Q: What does DFT (r2SCAN) give for Mg2Co3Si (#194)?
A: The spectral width of the indefinite-permittivity range is 0.00 eV and the mean interband ε″ (800–2500 nm) is 47.

Q: What does DFT (r2SCAN) give for CaMg6In2 (#123)?
A: The spectral width of the indefinite-permittivity range is 0.00 eV and the mean interband ε″ (800–2500 nm) is 53.

Task: estimate the DFT (r2SCAN) result for La2NiAgC (#123).
Answer: spectral width of the indefinite-permittivity range 0.00 eV and mean interband ε″ (800–2500 nm) 23

Task: estimate the r2SCAN+rVV10 result for BaNiSb2 (#42).
Answer: spectral width of the indefinite-permittivity range 0.34 eV and mean interband ε″ (800–2500 nm) 22

Q: What does DFT (r2SCAN) give for Sr3Pd4Zn4 (#71)?
A: The spectral width of the indefinite-permittivity range is 0.00 eV and the mean interband ε″ (800–2500 nm) is 31.

Q: What does DFT (r2SCAN) give for LaCu2Ag (R-3m)?
A: The spectral width of the indefinite-permittivity range is 0.00 eV and the mean interband ε″ (800–2500 nm) is 34.

Q: What does DFT (r2SCAN) give for HfNi5 (#191)?
A: The spectral width of the indefinite-permittivity range is 0.00 eV and the mean interband ε″ (800–2500 nm) is 57.

Task: estimate the DFT (r2SCAN) result for Sc6InAl5 (#71).
Answer: spectral width of the indefinite-permittivity range 0.00 eV and mean interband ε″ (800–2500 nm) 22

Q: What does DFT (r2SCAN) give for Ca2RhAu (#123)?
A: The spectral width of the indefinite-permittivity range is 0.00 eV and the mean interband ε″ (800–2500 nm) is 51.

Q: What does DFT (r2SCAN) give for Sc2ZrPd3 (#65)?
A: The spectral width of the indefinite-permittivity range is 0.00 eV and the mean interband ε″ (800–2500 nm) is 19.

Q: What does DFT (r2SCAN) give for Sc4IrAg3 (R-3m)?
A: The spectral width of the indefinite-permittivity range is 0.00 eV and the mean interband ε″ (800–2500 nm) is 25.

Task: estimate the DFT (r2SCAN) result for La2Mg4IrAg (#38).
Answer: spectral width of the indefinite-permittivity range 0.00 eV and mean interband ε″ (800–2500 nm) 35

Task: estimate the DFT (r2SCAN) result for AgZn14Al (#38).
Answer: spectral width of the indefinite-permittivity range 0.00 eV and mean interband ε″ (800–2500 nm) 31

Q: What does DFT (r2SCAN) give for Ca2Mg2Cu (Ibam)?
A: The spectral width of the indefinite-permittivity range is 0.00 eV and the mean interband ε″ (800–2500 nm) is 43.

Task: estimate the DFT (r2SCAN) result for MgPdZn11 (#12).
Answer: spectral width of the indefinite-permittivity range 0.00 eV and mean interband ε″ (800–2500 nm) 70

Task: estimate the r2SCAN+rVV10 result for SrCa3Pd2 (C2/m).
Answer: spectral width of the indefinite-permittivity range 0.00 eV and mean interband ε″ (800–2500 nm) 35

Q: What does DFT (r2SCAN) give for MgAg8Ga6 (#148)?
A: The spectral width of the indefinite-permittivity range is 0.00 eV and the mean interband ε″ (800–2500 nm) is 69.

Q: What does r2SCAN+rVV10 give for Ba2Pd4BiSb3 (#115)?
A: The spectral width of the indefinite-permittivity range is 0.00 eV and the mean interband ε″ (800–2500 nm) is 31.

Q: What does DFT (r2SCAN) give for Ir4Sn3Si (Pm)?
A: The spectral width of the indefinite-permittivity range is 0.00 eV and the mean interband ε″ (800–2500 nm) is 22.

Task: estimate the r2SCAN+rVV10 result for Ba2AgTe4 (#115).
Answer: spectral width of the indefinite-permittivity range 1.74 eV and mean interband ε″ (800–2500 nm) 3.7

Q: What does DFT (r2SCAN) give for BaNi2Ir (#160)?
A: The spectral width of the indefinite-permittivity range is 0.00 eV and the mean interband ε″ (800–2500 nm) is 43.

Task: estimate the DFT (r2SCAN) result for Pd3InSn2 (#11).
Answer: spectral width of the indefinite-permittivity range 0.00 eV and mean interband ε″ (800–2500 nm) 32

Q: What does DFT (r2SCAN) give for Y2NiPt (#11)?
A: The spectral width of the indefinite-permittivity range is 0.00 eV and the mean interband ε″ (800–2500 nm) is 36.

Task: estimate the DFT (r2SCAN) result for Sc3Ni2Ga7 (#65).
Answer: spectral width of the indefinite-permittivity range 0.00 eV and mean interband ε″ (800–2500 nm) 37